Computed values

| Formula | System | Method | Remark | Mean ICOHP per S–Si bond, added S with 2 Si neighbours [eV] | Mean S-Si bond order (ICOBI) for added S bonded to 2 Si |
|---|---|---|---|---|---|
| initially bare α-quartz SiO2(0001), closed by siloxane bridges, after replacing 7.0 O per nm² by S | 1.44 nm² supercell | r²SCAN+rVV10 | from a provisional projection | -6.97 | 0.90 |